First-principles data

## BiLa2O2 (space group I4/mmm, #139), neutral H_{i} defect, 25 atoms/cell
PBEsol results
max. displacement of host atoms: 0.262 Å

## HLiO (space group P4/nmm, #129), nanosheet, 4-layer
HSE06@PBE results
EA: 0.8 eV

## BaHf2O6Pb (space group Pmm2, #25), neutral Ba_{i} defect, supercell size: 30 atoms, reference: pure elements
PBE results
defect formation energy: 2.3 eV

## S2Si (space group P4_2/nmc, #137), nanosheet, number of layers: 1
HSE06@PBE results
EA: 3.5 eV

## AlGa2O6Sc (space group P1, #1)
HSE06 results
calculated energy band gap: 4.9 eV

## TaTiB2 (space group R-3m), (10-10) surface, 4.7 Å film
PBE results
DOS within ~0.2 eV of EF: 0.623 states/eV per atom

## MnCo3PtNi3 (space group P-4m2)
PBE results
DOS within ~0.4 eV of EF: 1.357 states/eV per atom
spin polarization around the Fermi energy: -24.56 %
largest single-site spin moment (m_max): 2.751 Bohr magnetons

## (001) AsNiRh surface (space group P4/nmm, #129), d_slab = 12.2 Å
r²SCAN results
electron work function: 4.4 eV

## AlC2Ti3 (space group P6_3/mmc, #194)
PBEsol results
remark: doubtful: the average over energy may be far from the value at the Fermi level itself, and can even change the other way
DOS within ~0.4 eV of EF: 0.320 states/eV per atom

## AsBiSeTe2 (space group R3m, #160), nanosheet, 2-layer
MACE-MPA-0+D3(BJ) (machine-learned potential) results
energy of cleavage: 0.4 J/m2

## (001) rocksalt CTi surface, d_slab = 17.2 Å
PBE results
DOS within ~0.2 eV of EF: 0.124 states/eV per atom

## moncheite (PtTe2), neutral Pt_{i} defect, Te-rich limit, 27-atom supercell
LDA results
remark: doubtful: it includes the strain energy of another functional's geometry
defect formation energy: 2.2 eV

## ordered Zr0.4Ti0.6N (space group C2/m, #12), neutral Zr_{Ti} defect (site 1 of 2), supercell size: 30 atoms, reference: pure elements
r²SCAN results
defect formation energy: 0.1 eV

## KAgO2 (space group P21/c), (010) surface, 3.7 Å film
PBEsol results
average nearest-neighbor distance ⟨dNN⟩: 2.119 Å
film thickness t from the outermost nuclear positions: 2.704 Å
shortest nearest-neighbor distance: 1.981 Å

## MoSi6W2 (space group Fmmm, #69), neutral Si_{W} defect, supercell size: 27 atoms, reference: pure elements
LDA results
remark: doubtful: it includes the strain energy of another functional's geometry
defect formation energy: 4.5 eV

## C3Hf4N (space group Pm-3m, #221), neutral V_{C} defect, supercell size: 32 atoms, reference: pure elements
MACE-MPA-0 (machine-learned potential) results
defect formation energy: 2.0 eV

## BiFe2AlO6 (space group R3), Pb substituting for Bi, 1 in 4
LDA+U results
total magnetization of the cell: 1 Bohr magnetons
largest single-site spin moment (m_max): 4.101 Bohr magnetons

## rocksalt InN, Zr_{In} defect, 1 in every 16 substituted
PET-OMat-S (machine-learned potential) results
substitutional energy: -3.9 eV

## (001) CrMoSi2 surface (space group P2_1, #4), d_slab = 4.7 Å
PBEsol results
surface energy σ: 2.4 J/m2

## (100) rutile-type IrO2 surface, d_slab = 4.5 Å
PBE results
surface energy σ: 1.8 J/m2

## Ge3Ni4Pt4Si5 (space group Pm, #6)
optB86b-vdW results
remark: doubtful: it includes the strain energy of another functional's geometry
E_f: -0.5 eV per atom

## (001) rocksalt AgCl surface (space group Fm-3m, #225), d_slab = 5.6 Å
PBE results
surface energy σ: 0.1 J/m2

## (101) HfO2 surface (space group P4_2/nmc, #137), d_slab = 11.9 Å
HSE06@PBE results
EA: 2.0 eV
lab value: HfO2 (phase not stated): electron affinity 2.7 eV

## NbO6Pb2Ti (space group P4/mmm, #123), neutral V_{Pb} defect, 30 atoms/cell
PBEsol results
remark: doubtful: the average over energy may be far from the value at the Fermi level itself, and can even change the other way
DOS within ~0.4 eV of EF: 0.136 states/eV per atom

## GaAlO3 (space group Cm)
PBE results
average volume per atom: 10 Å³ per atom

## (100) GeO4Th surface (space group I4_1/amd, #141), d_slab = 10.9 Å
r2SCAN+D3(BJ) results
calculated energy band gap: 4.4 eV

## (100) CCsNS surface (space group Pnma, #62), d_slab = 4.1 Å
HSE06@PBE results
calculated energy band gap: 5.2 eV

## (10-10) CHfN2Ti2 surface (space group P-3m1, #164), d_slab = 10.7 Å
r²SCAN results
electron work function: 4.1 eV

## LiAl (space group I41/amd), Au substituting for Li, under -0.75% of biaxial strain in the (001) plane, 1 in 16
PET-OMat-S (machine-learned potential) results
substitutional energy: -0.3 eV

## SSeZr (space group P6_3mc, #186), nanosheet, 4-layer
PBE results
remark: doubtful
ionization energy: 5.8 eV

## S8TaW2Zr (space group Pmm2, #25)
GFN1-xTB (tight binding) results
remark: doubtful: it relaxed to a cell whose proportions differ from the given one's by over 8%
DOS within ~0.4 eV of EF: 0.508 states/eV per atom

## Al3As3InP (space group Pm, #6)
PBEsol+SOC results
calculated energy band gap: 1.1 eV